{"compound": "ZnSnSi2O6(001)", "space_group": "No. 15", "system": "5.1 Å thick layer", "method": "PBE0@PBE", "calculated band gap [eV]": 5.97}
{"compound": "ZrHfN2(100)", "space_group": "No. 59", "system": "6.3 Å thick layer", "method": "GGA-PBEsol", "calculated band gap [eV]": 0.00}